First-principles data

r2SCAN meta-GGA predicts that copper (space group Fm-3m) (stretched along [111] with all other stress components relaxed to a constant 8 GPa hydrostatic pressure, stress and strain in excess of their hydrostatic values) (remark: not checked against measurements; approximate; only a few wavevectors were tested) has a σ<sub>true</sub> at first loss of stability (elastic instability) of 23.4 GPa and a critical engineering tensile strain ε<sub>c</sub> for the first lattice instability of 11.2 %. HSE06 hybrid DFT predicts that B on Si's site next to Zn on Si's site in diamond cubic Si (space group Fd-3m) (charge 0, spin 1/2, about Cs symmetry, nucleus: B with 3 Si at 2.04 Å, part of the defect, 4.29 Å from the atom with the most spin) (remark: the ground state is unsure; probably depends on the cell's size) has a ¹¹B quadrupolar coupling constant C<sub>Q</sub> of 3.89 MHz, a η of 0.03, a N↑ − N↓ in the atom's Voronoi cell of 0.009 electrons and a p contribution to the site's PAW-sphere spin magnetisation of 0.006 electrons.